{"formula": "Si2CGe", "sg": "No. 160", "case": "B substitutional on Si (3-fold site), 1 in 14", "xc": "LDA", "remark": "doubtful: it includes the strain energy of another functional's geometry", "substitution energy [eV]": 0.99}
{"formula": "ordered Mg0.5Zn0.5Te", "sg": "No. 160", "case": "In substitutional on Zn, 1 in 7", "xc": "GGA-PBEsol", "substitution energy [eV]": 0.91}
{"formula": "Ge", "case": "Si at a substitutional site, 1 in 54", "xc": "r²SCAN", "remark": "doubtful: it includes the strain energy of another functional's geometry", "substitution energy [eV]": 0.06}
{"formula": "Be4NiSi", "sg": "F-43m", "case": "Ge substituting for Be, 1 in 16", "xc": "AM05", "remark": "doubtful: it includes the strain energy of another functional's geometry", "substitution energy [eV]": 2.36}
{"formula": "W2MoGe2Si4", "sg": "No. 8", "case": "Al substitutional on Si (next to 2 Ge, 3 Mo, 3 Si and 2 W), 1 in 12", "xc": "r²SCAN", "remark": "doubtful: it includes the strain energy of another functional's geometry", "substitution energy [eV]": -0.04}
{"formula": "AlAs", "case": "Ga substitutional on Al, 1 in 27", "xc": "MACE-MPA-0 (machine-learned potential)", "substitution energy [eV]": 0.27}
{"formula": "Ga4Al4As3Sb5", "sg": "P1", "case": "Te substituting for Sb (site 5 of 5), 1 in 10", "xc": "r²SCAN", "remark": "doubtful: it includes the strain energy of another functional's geometry", "substitution energy [eV]": 0.20}
{"formula": "ordered Sc0.75Al0.25N", "sg": "No. 139", "case": "Sn substitutional on Sc (site 2 of 2), 1 in 12", "xc": "WC", "remark": "doubtful: it includes the strain energy of another functional's geometry", "substitution energy [eV]": 5.08}
{"formula": "MnTe", "sg": "No. 164", "case": "Fe substitutional on Mn, under -3% of biaxial strain in the (0001) plane, 1 in 18", "xc": "GGA-PBEsol", "remark": "doubtful: it includes the strain energy of another functional's geometry", "substitution energy [eV]": 0.79}
{"formula": "ordered CuGa0.5Al0.5O2", "sg": "No. 164", "case": "Si substitutional on Ga, 1 in 4", "xc": "GGA-PBEsol", "substitution energy [eV]": -0.46}
{"formula": "ordered Ta0.75Nb0.25C", "sg": "No. 221", "case": "Hf substitutional on Nb, 1 in 4", "xc": "GGA-PBE", "substitution energy [eV]": -0.80}
{"formula": "Cu2FeGeS4", "sg": "Fmm2", "case": "In substituting for Fe, 1 in 4", "xc": "PET-OMat-S (machine-learned potential)", "substitution energy [eV]": -0.18}